Simulation summary

39-degree asymmetric boundary where the (2 -1 2) face of one C11b MoSi2 grain meets the (3 -7 14) face of another | r2SCAN (remark: a lower structure may exist) | excess volume per area: 0.42 Å | shortest Si-Si distance: 2.27 Å | shortest Si-Mo distance: 2.40 Å | shortest Mo-Mo distance: 2.70 Å